Within DFT-r2SCAN, the (001) surface of Zn2GeSiN4 [P21] (ending in N over ZnGe) is found to have a surface energy σ of 2.01 J/m2.

Within DFT-r2SCAN, the trigonal SrMg5P4 (0001) surface [P-3m1, No. 164] (a half layer of Mg termination above P) is found to have a surface energy σ of 0.62 J/m2.

the monoclinic Hf3N4 (001) surface [C2/m, No. 12] (N termination above Hf) was studied in DFT-r2SCAN, where its surface energy σ equals 1.47 J/m2.

the orthorhombic BaSi (010) surface [Cmcm, No. 63] (Ba termination above Si) was studied in DFT-r2SCAN, where its surface energy σ equals 0.30 J/m2.